DFT results

Ta(110) (clean surface), F atom (bonded to 3 Ta of the surface; one of 2 alike) of reacted MoF6 (split into F4Mo (on Ta) and 2 × F (on Ta)), coverage 0.81 per nm²
functional: r2SCAN+rVV10
remark: other products may be lower
minimum adsorbate–substrate bond length d(F–Ta): 2.13 Å
d_max(F–Ta) to the surface: 2.37 Å
perpendicular height above the outermost heavy atom of the adsorbate-free substrate: 1.4 Å